DFT results

Formula; Space group; System; Method; Result; experimental value
ordered Cd0.5Zn0.5S; I-42d, #122; -; DFT-HSE06; theoretical energy band gap 2.6 eV; -
ordered Hf0.5Ti0.5O2; P2/c, #13; -; r²SCAN+rVV10; "ρ 7.74 g/cm³; E_coh 7.45 eV atom⁻¹"; Hf0.5Ti0.5O2 (Pbcn): density 7.21 g/cm³
1T-MoS2; -; -; rev-vdW-DF2; heat of formation -0.7 eV atom⁻¹; MoS2 (P63/mmc): formation enthalpy -276.1 kJ/mol (single crystal, 298 K)
Ag7PbCr8Zr8S32; Fmm2, #42; -; DFT-r2SCAN; compression modulus 76 GPa; -
Sr2Zr7O16; R-3, #148; -; r²SCANh; V/N 13 Å^3/atom; -
Ti3O3N2; Cmcm, #63; -; DFT-r2SCAN; heat of formation -2.6 eV atom⁻¹; -
LiMn2O3; P1, #1; neutral O vacancy; r²SCAN+U; total magnetic moment change ΔM upon vacancy formation 0.00 μB; -
Zr2Co17; R-3m, #166; -; DFT-r2SCAN; V/N 12 Å^3/atom; -